Relaxed structures from a DFT study of Ta on Al's site in Al8SbAs7 (F-43m)

They can include metastable forms and reference structures, such as a clean host or a free molecule. Learned potentials proposed many of the starting structures, and made any amorphous part.

A periodic cell (Al31As28Sb4Ta, charge -2, atomic moments summing to 1.8 μB), relaxed in r2SCAN with forces of up to 0.11 eV/Å left:
64
Lattice="0 11.485 0 -11.485 0 0 0 0 11.485" pbc="T T T"
As -5.741 0.018 0.006
As -2.862 2.853 0.015
As -11.466 5.744 0.006
As -8.631 8.622 0.015
Al -4.301 1.439 1.438
Al -1.433 4.3 1.428
Al -10.045 7.183 1.438
Al -7.184 10.051 1.428
Al -9.988 1.495 1.493
Al -7.241 4.243 1.501
Al -4.245 7.239 1.485
Al -1.501 9.982 1.505
As -2.865 5.734 2.85
As -5.75 8.62 2.85
As -2.862 0.032 2.854
As -5.738 2.862 2.865
As -0.002 2.872 2.867
As -8.622 5.746 2.865
As -11.452 8.622 2.854
As -8.612 11.482 2.867
Al -7.241 1.493 4.249
Al -9.991 4.243 4.249
Al -1.485 7.25 4.197
Al -4.234 9.999 4.197
Al -1.434 1.438 4.311
Al -4.323 4.316 4.296
Al -7.168 7.161 4.296
Al -10.046 10.05 4.311
As -2.789 8.694 5.639
As -11.474 0.011 5.741
As -8.613 2.871 5.741
As -2.87 2.879 5.727
As -5.753 5.731 5.715
Sb -0.011 5.746 5.733
As -8.605 8.614 5.727
Sb -5.739 11.472 5.733
Al -10.044 1.439 7.164
Al -4.245 1.497 7.233
Al -7.163 4.321 7.163
Al -9.986 7.239 7.233
Ta -4.248 7.236 7.183
Al -1.437 10.047 7.167
Al -1.494 4.237 7.257
Al -7.247 9.989 7.257
As -8.625 0.021 8.611
As -11.463 2.859 8.611
As -5.749 2.873 8.604
As -8.611 5.734 8.604
As -0.005 8.614 8.605
As -2.869 11.479 8.605
As -2.848 5.694 8.678
As -5.79 8.636 8.678
Al -7.176 1.436 10.042
Al -1.502 1.494 9.98
Al -4.243 4.219 10.002
Al -10.047 4.308 10.042
Al -7.266 7.241 10.001
Al -9.99 9.982 9.98
Al -1.431 7.166 10.051
Al -4.318 10.053 10.051
As -8.612 2.872 11.471
Sb -5.749 5.736 11.477
As -2.865 8.619 11.474
Sb -0.002 11.482 11.48

A periodic cell (Al31As28Sb4Ta, charge -1, atomic moments summing to 1.6 μB), relaxed in r2SCAN with forces of up to 0.13 eV/Å left:
64
Lattice="0 11.485 0 -11.485 0 0 0 0 11.485" pbc="T T T"
As -5.74 0.007 0.015
As -2.864 2.866 0.014
As -11.477 5.744 0.015
As -8.618 8.62 0.014
Al -4.304 1.439 1.433
Al -1.437 4.305 1.439
Al -10.045 7.18 1.433
Al -7.179 10.046 1.439
Al -9.988 1.495 1.492
Al -7.229 4.255 1.483
Al -4.249 7.235 1.485
Al -1.492 9.992 1.486
As -2.859 0.023 2.852
As -5.739 2.867 2.858
As -0.004 2.87 2.867
As -8.616 5.745 2.858
As -2.869 5.74 2.868
As -11.461 8.625 2.852
As -5.743 8.615 2.868
As -8.614 11.48 2.867
Al -7.239 1.493 4.24
Al -9.991 4.245 4.24
Al -1.468 7.243 4.215
Al -4.241 10.016 4.215
Al -1.428 1.43 4.309
Al -4.316 4.295 4.3
Al -7.189 7.167 4.299
Al -10.054 10.056 4.309
As -11.468 0.016 5.742
Sb -5.742 0 5.733
As -8.623 2.861 5.729
As -2.865 2.868 5.73
As -5.796 5.688 5.723
Sb 0.001 5.742 5.734
As -8.616 8.619 5.73
As -2.787 8.697 5.673
Ta -4.282 7.202 7.146
Al -10.046 1.438 7.167
Al -4.246 1.493 7.233
Al -1.475 4.226 7.243
Al -7.196 4.287 7.181
Al -9.99 7.238 7.233
Al -7.257 10.009 7.243
Al -1.414 10.07 7.176
As -8.623 0.023 8.619
As -2.865 0 8.61
As -11.461 2.861 8.619
As -5.751 2.863 8.609
As -8.621 5.732 8.609
As -2.829 5.705 8.642
As -11.483 8.619 8.61
As -5.779 8.655 8.642
Al -1.497 1.497 9.989
Al -4.236 4.222 9.984
Al -7.262 7.248 9.984
Al -9.987 9.988 9.989
Al -7.171 1.43 10.056
Al -10.054 4.312 10.056
Al -1.422 7.17 10.051
Al -4.314 10.062 10.051
Sb -11.482 0.003 11.481
As -8.61 2.874 11.477
Sb -5.741 5.744 11.461
As -2.867 8.617 11.473

A periodic cell (Al31As28Sb4Ta, charge +1, atomic moments summing to 0.7 μB), relaxed in r2SCAN with forces of up to 0.13 eV/Å left:
64
Lattice="0 11.485 0 -11.485 0 0 0 0 11.485" pbc="T T T"
Al -4.297 1.433 1.423
Al -1.419 4.315 1.418
Al -10.044 7.185 1.421
Al -7.168 10.063 1.415
Al -9.982 1.502 1.478
Al -7.23 4.256 1.479
Al -4.241 7.243 1.473
Al -1.479 10.003 1.477
As -5.734 2.872 2.849
As -2.865 5.747 2.847
As -5.736 8.62 2.847
As -8.605 0.003 2.852
As -2.85 0.011 2.856
As -11.478 2.88 2.854
As -8.606 5.752 2.857
As -11.472 8.632 2.857
Al -7.232 1.497 4.23
Al -9.988 4.257 4.233
Al -1.47 7.225 4.209
Al -4.258 10.021 4.207
Al -1.417 1.439 4.291
Al -4.28 4.289 4.268
Al -7.184 7.206 4.276
Al -10.044 10.066 4.293
As -11.474 0.01 5.718
Sb -5.734 0.015 5.724
As -8.623 2.863 5.722
As -2.864 2.866 5.718
As -5.777 5.693 5.722
Sb -11.475 5.753 5.727
As -8.615 8.617 5.719
As -2.844 8.655 5.75
Al -10.05 1.43 7.154
Al -4.242 1.498 7.223
Al -1.443 4.208 7.194
Al -7.215 4.267 7.183
Al -9.987 7.241 7.221
Ta -4.313 7.165 7.183
Al -7.274 10.041 7.191
Al -1.386 10.098 7.196
As -8.617 0.026 8.608
As -2.855 0.02 8.607
As -11.453 2.864 8.607
As -5.741 2.867 8.603
As -8.615 5.743 8.598
As -2.811 5.704 8.618
As -11.468 8.624 8.605
As -5.76 8.687 8.607
Al -7.17 1.439 10.047
Al -1.474 1.503 9.988
Al -4.26 4.223 10.006
Al -10.044 4.315 10.046
Al -7.249 7.222 9.992
Al -9.982 10.007 9.986
Al -1.394 7.208 10.067
Al -4.272 10.093 10.069
Sb -11.474 0.009 11.477
As -5.736 0.013 11.477
As -8.604 2.881 11.468
As -2.857 2.872 11.483
As -11.471 5.747 11.477
Sb -5.734 5.749 11.474
As -8.604 8.625 11.473
As -2.858 8.623 11.47

A periodic cell (Al63As56Sb8Ta, charge +2), relaxed in r2SCAN:
128
Lattice="-11.485 0 11.485 0 11.485 11.485 -11.485 11.485 0" pbc="T T T"
Sb 0.001 0.001 0
As -2.859 2.865 0.005
As -8.621 8.624 0.007
As -5.736 2.871 2.87
As -0.004 2.87 2.867
As -8.614 5.749 2.87
As -2.871 5.737 2.878
As -11.48 8.626 2.868
As -5.747 8.614 2.878
As -14.34 11.491 2.865
As -8.614 11.48 2.869
Al -4.315 4.314 4.313
Al -7.171 7.169 4.312
Al -10.041 10.048 4.314
Al -12.919 12.93 4.314
As -8.612 2.872 5.746
As -2.871 2.878 5.736
Sb -11.471 5.749 5.748
As -5.742 5.743 5.742
Sb -0.012 5.74 5.737
As -8.606 8.613 5.736
As -2.873 8.612 5.748
Sb -17.221 11.496 5.75
As -11.482 11.487 5.731
Sb -5.745 11.472 5.738
As -8.62 14.349 5.738
As -14.35 8.622 5.753
Al -7.171 4.314 7.168
Al -9.966 7.238 7.238
Al -4.312 7.173 7.172
Al -7.234 9.987 7.241
Al -12.869 10.101 7.228
Al -10.056 12.914 7.186
Al -15.731 13.003 7.239
Al -12.983 15.736 7.24
As -8.622 0.009 8.628
As -11.48 2.866 8.625
As -5.749 2.878 8.614
As -8.606 5.736 8.614
As -2.873 5.749 8.611
As -14.345 5.752 8.623
As -17.215 8.621 8.618
As -11.468 8.617 8.615
As -5.737 8.612 8.611
As -0.016 8.614 8.613
As -14.355 11.499 8.617
As -8.611 11.492 8.611
As -2.87 11.467 8.613
As -5.748 14.334 8.606
As -11.479 14.359 8.611
As -8.633 17.224 8.609
Al -10.043 4.315 10.048
Al -7.233 7.24 9.986
Al -9.975 10.003 10.002
Al -4.319 10.051 10.05
Al -12.968 12.993 10.001
Al -15.729 15.736 9.986
Al -12.919 18.651 10.049
Al -12.867 7.234 10.103
Al -15.744 10.102 10.102
Al -18.655 12.928 10.05
Al -7.184 12.907 10.062
Al -10.063 15.787 10.061
As -8.618 2.869 11.48
As -11.482 5.732 11.487
Sb -5.746 5.739 11.473
Sb -17.221 5.75 11.496
As -14.355 8.619 11.501
As -8.61 8.613 11.489
As -2.871 8.614 11.466
As -17.238 11.49 11.49
Sb -11.48 11.491 11.488
As -5.743 11.487 11.484
As -14.356 14.36 11.489
As -8.613 14.358 11.479
As -11.484 17.227 11.484
Al -12.922 4.315 12.926
Al -10.054 7.188 12.913
Al -18.655 10.047 12.927
Al -7.182 10.063 12.906
Al -15.783 12.918 12.914
Al -4.321 12.915 12.916
Al -12.907 15.787 12.906
Al -10.056 18.649 12.917
Al -15.733 18.719 12.947
Al -15.731 7.239 13.002
Al -12.966 10.004 12.992
Al -21.477 12.977 12.978
Al -9.986 12.983 12.982
Al -18.719 15.734 12.965
Al -7.242 15.727 12.984
Al -12.983 21.469 12.962
As -8.621 5.735 14.348
As -5.746 8.607 14.333
As -14.361 17.222 14.335
As -11.478 8.613 14.357
As -14.357 11.492 14.356
As -8.612 11.48 14.357
As -17.233 14.351 14.351
As -11.489 14.357 14.356
Al -12.982 7.242 15.734
Al -15.727 9.988 15.734
Al -18.719 12.967 15.736
Al -7.241 12.983 15.727
Al -21.488 15.734 15.736
Al -15.749 15.749 15.749
Al -9.985 15.727 15.725
Al -18.711 18.708 15.745
Al -12.947 18.68 15.688
Al -15.775 21.511 15.684
Al -10.063 10.063 15.786
Al -12.906 12.906 15.784
As -8.636 8.61 17.224
As -11.484 11.487 17.226
As -14.361 14.334 17.22
As -17.246 17.213 17.207
Al -12.918 10.051 18.649
Al -10.053 12.918 18.646
Al -15.733 12.948 18.719
Al -18.706 15.75 18.705
Al -12.944 15.685 18.676
Ta -15.8 18.647 18.651
Al -21.505 18.72 18.719
Al -18.77 21.512 18.682
Al -12.983 12.963 21.47
Al -15.778 15.685 21.51
Al -18.767 18.684 21.508
Al -21.491 21.47 21.471

A periodic cell (Al63As56Sb8Ta, atomic moments summing to 1.3 μB), relaxed in r2SCAN:
128
Lattice="-11.485 0 11.485 0 11.485 11.485 -11.485 11.485 0" pbc="T T T"
As -2.867 2.862 0.015
Sb -5.742 5.742 0
As -8.623 8.616 0.017
As -2.866 0.017 2.86
As -5.737 2.87 2.872
As -0.004 2.871 2.872
As -8.613 5.746 2.872
As -2.872 5.737 2.871
As -11.468 8.617 2.861
As -5.747 8.612 2.872
As -8.613 11.48 2.872
Al -4.312 4.312 4.311
Al -7.174 7.174 4.311
Al -10.049 10.055 4.312
Al -12.916 12.921 4.312
As -8.613 2.87 5.748
As -2.872 2.872 5.739
Sb -11.485 5.742 5.743
As -5.743 5.742 5.743
Sb -0.001 5.742 5.744
As -8.613 8.612 5.739
As -2.871 8.613 5.748
As -14.317 8.656 5.705
Sb -17.227 11.484 5.743
As -11.473 11.496 5.74
Sb -5.742 11.483 5.744
As -8.62 14.349 5.746
Al -7.174 4.312 7.174
Al -9.991 7.238 7.238
Al -4.311 7.175 7.174
Al -7.237 9.991 7.238
Al -12.897 10.075 7.175
Al -10.052 12.919 7.177
Al -15.732 12.979 7.238
Al -12.98 15.733 7.238
As -8.624 0.017 8.618
As -11.47 2.862 8.618
As -5.746 2.871 8.613
As -8.613 5.738 8.613
As -2.871 5.748 8.614
As -11.489 8.614 8.616
As -5.737 8.613 8.614
As -0.005 8.613 8.614
As -14.354 11.481 8.616
As -8.614 11.489 8.615
As -2.871 11.479 8.614
As -11.48 14.355 8.615
As -5.749 14.352 8.615
As -8.618 17.219 8.614
As -14.316 5.705 8.654
As -17.264 8.655 8.653
Al -7.236 7.237 9.991
Al -9.99 9.991 9.992
Al -12.979 12.98 9.992
Al -15.732 15.734 9.991
Al -10.05 4.313 10.053
Al -12.897 7.174 10.073
Al -15.795 10.074 10.073
Al -4.311 10.055 10.054
Al -18.658 12.921 10.053
Al -7.175 12.915 10.055
Al -10.055 15.795 10.054
Al -12.915 18.659 10.055
As -8.613 2.872 11.48
As -11.475 5.738 11.494
Sb -5.74 5.743 11.485
As -14.354 8.615 11.481
As -8.614 8.613 11.49
As -2.87 8.614 11.479
Sb -22.967 11.485 11.485
As -17.23 11.495 11.496
Sb -11.484 11.485 11.486
As -5.743 11.484 11.486
As -14.356 14.356 11.49
As -8.613 14.356 11.48
As -11.485 17.226 11.486
Al -12.916 4.313 12.92
Al -10.053 7.176 12.917
Al -18.658 10.055 12.921
Al -7.175 10.054 12.916
Al -15.794 12.919 12.918
Al -4.313 12.919 12.916
Al -12.917 15.796 12.916
Al -10.053 18.655 12.917
Al -15.733 7.238 12.979
Al -12.978 9.992 12.98
Al -21.474 12.98 12.98
Al -9.989 12.98 12.981
Al -18.72 15.735 12.978
Al -7.236 15.733 12.98
Al -15.731 18.723 12.979
Al -12.978 21.477 12.976
As -8.621 5.744 14.349
As -17.224 14.349 14.35
As -11.48 8.612 14.356
As -5.749 8.613 14.354
As -14.356 11.489 14.357
As -8.613 11.478 14.357
As -11.49 14.356 14.357
As -14.356 17.22 14.353
Al -12.98 7.237 15.734
Al -15.733 9.991 15.734
Al -18.721 12.977 15.734
Al -7.237 12.98 15.733
Al -21.477 15.734 15.734
Al -9.99 15.733 15.734
Al -12.963 18.72 15.711
Al -15.734 21.496 15.709
Al -10.055 10.054 15.795
Al -12.916 12.915 15.795
Al -15.795 15.782 15.781
Al -18.676 18.658 15.779
As -8.618 8.612 17.221
As -11.485 11.484 17.227
As -14.356 14.351 17.221
As -17.259 17.197 17.196
Al -12.916 10.054 18.659
Al -10.054 12.918 18.656
Al -15.733 12.979 18.723
Al -12.962 15.712 18.719
Al -18.673 15.783 18.661
Al -21.477 18.721 18.723
Ta -15.786 18.673 18.668
Al -18.746 21.495 18.72
Al -12.979 12.977 21.476
Al -15.735 15.712 21.494
Al -18.744 18.719 21.491
Al -21.477 21.475 21.475

A periodic cell (Al63As56Sb8Ta, charge +1, atomic moments summing to 0.7 μB), relaxed in r2SCAN:
128
Lattice="-11.485 0 11.485 0 11.485 11.485 -11.485 11.485 0" pbc="T T T"
As -2.864 2.864 0.004
As -8.62 8.62 0.006
Sb -11.484 11.483 0.003
As -5.735 2.875 2.866
As -0.004 2.871 2.868
As -8.609 5.749 2.867
As -2.87 5.736 2.873
As -11.476 8.621 2.871
As -5.747 8.614 2.873
As -14.346 11.492 2.872
As -8.612 11.478 2.87
Al -4.312 4.313 4.311
Al -7.171 7.171 4.311
Al -10.044 10.052 4.315
Al -12.914 12.925 4.316
Sb -5.737 0.011 5.742
As -8.611 2.873 5.743
As -2.87 2.876 5.737
Sb -11.475 5.746 5.743
As -5.741 5.743 5.743
Sb -0.008 5.739 5.741
As -8.608 8.613 5.737
As -2.871 8.612 5.748
As -11.475 11.492 5.738
Sb -5.743 11.475 5.742
As -8.626 14.341 5.746
As -14.322 8.642 5.759
Al -7.172 4.312 7.17
Al -9.978 7.238 7.238
Al -4.311 7.174 7.174
Al -7.236 9.988 7.241
Al -12.877 10.092 7.207
Al -10.056 12.913 7.185
Al -15.731 12.992 7.239
Al -12.98 15.733 7.242
As -8.628 0.02 8.621
As -11.468 2.858 8.62
As -5.748 2.876 8.614
As -14.309 5.713 8.616
As -8.609 5.736 8.614
As -2.872 5.748 8.613
As -11.474 8.616 8.619
As -5.736 8.613 8.614
As -0.01 8.613 8.613
As -17.261 8.652 8.613
As -14.354 11.494 8.619
As -8.612 11.488 8.617
As -2.87 11.472 8.614
As -5.75 14.336 8.616
As -11.479 14.358 8.617
As -8.628 17.218 8.613
Al -7.235 7.239 9.99
Al -9.979 9.994 10.003
Al -12.974 12.989 10.001
Al -15.729 15.734 9.989
Al -10.045 4.31 10.05
Al -12.885 7.203 10.082
Al -15.771 10.081 10.078
Al -4.314 10.051 10.054
Al -18.658 12.926 10.051
Al -7.178 12.905 10.064
Al -10.061 15.792 10.063
Al -12.918 18.656 10.053
As -8.614 2.872 11.484
Sb -17.219 5.75 11.481
As -11.478 5.735 11.488
Sb -5.746 5.738 11.479
As -14.359 8.613 11.484
As -8.608 8.612 11.496
As -2.87 8.613 11.477
As -17.234 11.49 11.487
Sb -11.482 11.488 11.487
As -5.741 11.481 11.491
As -14.357 14.36 11.495
As -8.612 14.357 11.48
As -11.488 17.228 11.489
Al -12.918 4.311 12.92
Al -10.052 7.181 12.918
Al -18.657 10.05 12.92
Al -7.175 10.055 12.919
Al -15.79 12.917 12.917
Al -4.315 12.915 12.919
Al -12.913 15.793 12.917
Al -10.054 18.654 12.918
Al -15.732 7.237 12.99
Al -12.975 9.994 12.98
Al -21.475 12.977 12.98
Al -9.987 12.981 12.981
Al -18.719 15.733 12.978
Al -7.234 15.735 12.975
Al -15.734 18.718 12.964
Al -12.981 21.471 12.975
As -8.619 5.739 14.356
As -11.482 8.613 14.353
As -14.356 11.487 14.352
As -8.612 11.481 14.357
As -17.227 14.351 14.359
As -11.488 14.356 14.357
As -14.363 17.223 14.352
As -17.227 20.091 14.351
Al -12.98 7.239 15.733
Al -15.729 9.988 15.733
Al -18.721 12.969 15.739
Al -7.235 12.985 15.726
Al -21.482 15.73 15.739
Al -9.985 15.733 15.725
Al -12.96 18.702 15.707
Al -15.751 21.493 15.71
Al -10.061 10.057 15.786
Al -12.911 12.906 15.785
Al -15.775 15.773 15.779
Al -18.687 18.683 15.773
As -8.63 8.613 17.22
As -11.484 11.485 17.224
As -14.357 14.337 17.217
As -17.267 17.196 17.233
Al -10.052 12.919 18.648
Al -12.916 10.052 18.653
Al -15.733 12.962 18.721
Al -12.942 15.686 18.691
Al -18.697 15.752 18.686
Al -21.49 18.719 18.721
Ta -15.793 18.656 18.671
Al -18.767 21.516 18.693
Al -12.978 12.968 21.471
Al -15.753 15.703 21.49
Al -18.753 18.701 21.492
Al -21.484 21.474 21.471

A periodic cell (Al31As28Sb4Ta, charge +2), relaxed in HSE06:
64
Lattice="0 11.485 0 -11.485 0 0 0 0 11.485" pbc="T T T"
As -2.862 2.871 0.002
As -8.614 8.623 0.003
As -2.863 8.62 0.003
Al -4.306 1.429 1.431
Al -1.42 4.305 1.423
Al -10.055 7.178 1.431
Al -7.178 10.064 1.423
Al -9.986 1.498 1.49
Al -7.235 4.249 1.482
Al -4.247 7.237 1.481
Al -1.479 10.005 1.486
As -2.869 5.739 2.845
As -5.745 8.616 2.845
As -2.857 0.002 2.868
As -5.74 2.871 2.862
As 0 2.873 2.864
As -8.613 5.743 2.862
As -11.482 8.626 2.868
As -8.611 11.484 2.864
Al -7.236 1.491 4.24
Al -9.992 4.248 4.24
Al -1.465 7.197 4.206
Al -4.287 10.019 4.206
Al -1.42 1.429 4.298
Al -4.256 4.269 4.259
Al -7.215 7.228 4.259
Al -10.055 10.064 4.298
Sb -5.731 0.011 5.738
As -8.615 2.869 5.737
As -2.869 2.854 5.727
As -5.756 5.728 5.701
Sb -11.473 5.753 5.738
As -8.629 8.614 5.727
As -0.001 11.483 5.732
As -2.895 8.589 5.783
Al -10.055 1.429 7.17
Al -4.246 1.494 7.233
Al -1.453 4.206 7.181
Al -7.214 4.269 7.211
Ta -4.342 7.142 7.194
Al -9.99 7.238 7.233
Al -7.277 10.031 7.181
Al -1.392 10.092 7.224
As -8.613 0.011 8.616
As -2.862 0.014 8.611
As -11.473 2.871 8.616
As -5.747 2.86 8.606
As -8.624 5.737 8.606
As -2.835 5.748 8.618
As -11.469 8.622 8.611
As -5.736 8.649 8.618
Al -1.48 1.498 9.997
Al -4.282 4.21 10.018
Al -7.274 7.201 10.018
Al -9.986 10.004 9.997
Al -7.178 1.434 10.057
Al -10.05 4.306 10.057
Al -1.381 7.232 10.092
Al -4.251 10.102 10.093
Sb -11.474 0.01 11.483
As -5.744 0.006 11.482
As -8.61 2.873 11.475
As -11.478 5.74 11.482
Sb -5.736 5.748 11.481

A periodic cell (Al31As28Sb4Ta, charge +1, net moment 1 μB), relaxed in HSE06:
64
Lattice="0 11.485 0 -11.485 0 0 0 0 11.485" pbc="T T T"
As -2.856 2.869 0.003
Al -4.299 1.433 1.424
Al -1.421 4.316 1.42
Al -10.045 7.182 1.422
Al -7.167 10.061 1.419
Al -9.982 1.502 1.481
Al -7.225 4.258 1.473
Al -4.241 7.242 1.476
Al -1.479 10.002 1.476
As -5.732 2.874 2.848
As -8.605 0 2.854
As -2.852 0.012 2.852
As -11.48 2.88 2.855
As -2.865 5.747 2.851
As -8.602 5.752 2.857
As -11.475 8.627 2.858
As -5.735 8.619 2.85
Al -7.232 1.499 4.229
Al -9.986 4.256 4.233
Al -1.476 7.226 4.218
Al -4.259 10.023 4.208
Al -1.417 1.435 4.291
Al -4.278 4.287 4.269
Al -7.184 7.207 4.279
Al -10.047 10.063 4.292
As -11.473 0.008 5.722
Sb -5.732 0.017 5.723
As -8.619 2.865 5.727
As -2.861 2.864 5.717
As -5.764 5.699 5.716
Sb -11.473 5.757 5.725
As -8.615 8.619 5.72
As -2.861 8.653 5.747
Al -10.05 1.432 7.158
Al -4.241 1.498 7.223
Al -1.451 4.219 7.193
Al -7.207 4.275 7.18
Al -9.985 7.242 7.223
Ta -4.311 7.16 7.182
Al -7.265 10.035 7.192
Al -1.394 10.089 7.188
As -8.614 0.023 8.607
As -2.855 0.016 8.604
As -11.459 2.87 8.605
As -5.743 2.866 8.601
As -8.613 5.742 8.597
As -2.826 5.706 8.627
As -11.471 8.625 8.601
As -5.743 8.683 8.607
Al -7.171 1.439 10.048
Al -1.477 1.503 9.986
Al -4.262 4.217 10.01
Al -10.044 4.315 10.046
Al -7.247 7.226 9.987
Al -9.981 10.002 9.985
Al -1.397 7.211 10.064
Al -4.271 10.095 10.07
Sb -11.47 0.01 11.473
As -5.737 0.013 11.479
As -8.605 2.881 11.468
As -11.474 5.747 11.475
Sb -5.73 5.756 11.466
As -8.603 8.623 11.476
As -2.862 8.621 11.47

A periodic cell (Al31As28Sb4Ta, net moment 2 μB), relaxed in HSE06:
64
Lattice="0 11.485 0 -11.485 0 0 0 0 11.485" pbc="T T T"
As -5.742 0.013 0.004
As -2.862 2.862 0.011
As -11.471 5.742 0.004
As -8.622 8.622 0.011
Al -4.307 1.432 1.429
Al -1.429 4.312 1.429
Al -10.052 7.177 1.429
Al -7.171 10.055 1.429
Al -9.989 1.495 1.489
Al -7.232 4.251 1.484
Al -4.247 7.237 1.487
Al -1.489 9.995 1.485
As -2.862 0.016 2.856
As -5.737 2.865 2.857
As -0.002 2.874 2.866
As -8.618 5.747 2.857
As -2.868 5.739 2.863
As -11.468 8.622 2.856
As -5.745 8.616 2.863
As -8.61 11.482 2.866
Al -7.232 1.492 4.245
Al -9.992 4.252 4.245
Al -1.471 7.237 4.222
Al -4.247 10.013 4.222
Al -1.429 1.434 4.305
Al -4.308 4.296 4.292
Al -7.188 7.176 4.292
Al -10.05 10.055 4.305
As -11.473 0.011 5.731
As -8.62 2.864 5.737
As -2.87 2.868 5.729
As -5.775 5.708 5.705
Sb 0 5.745 5.737
As -8.616 8.614 5.729
As -2.824 8.66 5.697
Sb -5.739 11.484 5.737
Al -10.051 1.433 7.167
Al -4.248 1.491 7.231
Al -1.476 4.227 7.227
Al -7.192 4.292 7.166
Al -9.993 7.236 7.231
Ta -4.302 7.182 7.181
Al -7.257 10.008 7.227
Al -1.409 10.075 7.168
As -8.62 0.019 8.611
As -11.465 2.864 8.611
As -5.745 2.87 8.607
As -8.614 5.739 8.607
As -0.001 8.618 8.609
As -2.866 11.483 8.609
As -2.828 5.704 8.653
As -5.78 8.655 8.653
Al -7.172 1.436 10.049
Al -1.489 1.493 9.987
Al -4.248 4.224 10.009
Al -10.048 4.311 10.049
Al -7.26 7.236 10.009
Al -9.991 9.995 9.987
Al -1.412 7.177 10.068
Al -4.307 10.072 10.068
Sb -11.48 0.004 11.48
As -8.611 2.873 11.474
Sb -5.738 5.746 11.477
As -2.867 8.617 11.476

A periodic cell (Al31As28Sb4Ta, charge -1, net moment 3 μB), relaxed in HSE06:
64
Lattice="0 11.485 0 -11.485 0 0 0 0 11.485" pbc="T T T"
As -5.738 0.007 0.012
As -2.867 2.864 0.018
As -11.477 5.746 0.012
As -8.619 8.617 0.018
Al -4.305 1.435 1.433
Al -1.436 4.309 1.437
Al -10.049 7.178 1.433
Al -7.175 10.048 1.437
Al -9.99 1.494 1.491
Al -7.223 4.261 1.479
Al -4.248 7.235 1.482
Al -1.495 9.989 1.484
As -2.861 0.02 2.855
As -5.737 2.868 2.857
As -0.005 2.87 2.868
As -8.616 5.747 2.857
As -2.874 5.739 2.87
As -11.464 8.623 2.855
As -5.745 8.61 2.87
As -8.614 11.478 2.868
Al -7.238 1.492 4.244
Al -9.992 4.246 4.244
Al -1.47 7.24 4.219
Al -4.244 10.014 4.219
Al -1.43 1.43 4.313
Al -4.327 4.303 4.307
Al -7.181 7.157 4.307
Al -10.054 10.054 4.313
As -11.471 0.013 5.744
As -8.625 2.859 5.736
As -2.866 2.874 5.732
As -5.789 5.694 5.738
Sb -0.002 5.741 5.737
As -8.61 8.618 5.732
As -2.78 8.704 5.667
Sb -5.743 11.482 5.737
Ta -4.269 7.215 7.133
Al -10.049 1.435 7.166
Al -4.248 1.494 7.231
Al -7.188 4.295 7.178
Al -9.99 7.236 7.231
Al -1.416 10.068 7.178
Al -1.481 4.235 7.251
Al -7.249 10.003 7.251
As -8.622 0.022 8.617
As -2.869 -0.001 8.61
As -11.462 2.862 8.617
As -5.749 2.868 8.608
As -8.616 5.735 8.608
As -2.844 5.709 8.637
As -5.775 8.64 8.637
As 0 8.614 8.61
Al -1.498 1.498 9.989
Al -4.234 4.23 9.983
Al -7.254 7.249 9.983
Al -1.428 7.159 10.042
Al -9.986 9.986 9.989
Al -4.325 10.055 10.042
Al -7.168 1.432 10.054
Al -10.052 4.316 10.054
Sb -11.482 0.002 11.478
As -8.609 2.875 11.477
Sb -5.735 5.749 11.454
As -2.868 8.616 11.465

A periodic cell (Al31As28Sb4Ta, charge -2, net moment 4 μB), relaxed in HSE06:
64
Lattice="0 11.485 0 -11.485 0 0 0 0 11.485" pbc="T T T"
As -5.735 0.016 0.001
As -2.862 2.853 0.018
As -11.468 5.748 0.001
As -8.631 8.622 0.018
Al -4.302 1.439 1.438
Al -1.43 4.302 1.427
Al -10.045 7.181 1.438
Al -7.181 10.054 1.427
Al -9.991 1.493 1.49
Al -7.236 4.248 1.496
Al -4.243 7.241 1.485
Al -1.505 9.979 1.506
As -2.864 0.031 2.856
As -5.738 2.863 2.866
As -0.002 2.871 2.869
As -8.62 5.746 2.866
As -2.868 5.731 2.851
As -11.453 8.62 2.856
As -5.753 8.616 2.851
As -8.613 11.482 2.869
Al -1.489 7.249 4.198
Al -4.235 9.995 4.198
Al -1.435 1.437 4.314
Al -7.239 1.491 4.253
Al -9.993 4.245 4.253
Al -4.329 4.32 4.301
Al -7.164 7.155 4.301
Al -10.047 10.049 4.314
As -2.794 8.69 5.64
As -11.478 0.006 5.747
As -8.613 2.871 5.745
As -2.871 2.882 5.726
As -5.742 5.741 5.724
Sb -0.017 5.75 5.733
As -8.601 8.613 5.726
Sb -5.734 11.467 5.733
Al -10.047 1.437 7.164
Al -4.246 1.498 7.23
Al -7.155 4.329 7.157
Al -9.986 7.238 7.23
Ta -4.239 7.245 7.195
Al -1.446 10.039 7.169
Al -1.495 4.239 7.258
Al -7.245 9.989 7.258
As -8.623 0.023 8.61
As -11.461 2.86 8.61
As -5.749 2.876 8.6
As -8.608 5.735 8.6
As -0.005 8.612 8.604
As -2.872 11.479 8.604
As -2.85 5.69 8.676
As -5.794 8.633 8.676
Al -7.173 1.439 10.042
Al -1.502 1.494 9.981
Al -4.242 4.221 9.999
Al -10.045 4.311 10.042
Al -7.263 7.242 9.999
Al -1.439 7.164 10.04
Al -9.99 9.982 9.981
Al -4.32 10.044 10.04
As -8.611 2.873 11.471
Sb -5.742 5.742 11.471
As -2.866 8.618 11.469
Sb -0.006 11.477 11.481
